{"compound": "In-Ga-O in the amorphous phase (In:Ga at. ratio 1:2)", "system": "In atom (bonded to 6 O at 2.12 to 2.39 Å), non-defective cell, melt-quench realization 3", "method": "r²SCAN with semicore states", "remark": "such values missed their lab check, which had only other elements; a learned potential made the glass; the sign means little, as η is near 1", "¹¹⁵In quadrupole coupling C_Q (eQV_zz/h) [MHz]": 160}
{"compound": "In-Ga-O in the amorphous phase (In:Ga at. ratio 1:5)", "system": "O atom (bonded to 3 Ga at 1.78 to 2.03 Å), non-defective cell, melt-quench realization 3", "method": "r²SCAN with semicore states", "remark": "such values missed their lab check; a learned potential made the glass", "¹⁷O C_Q [MHz]": 4.85}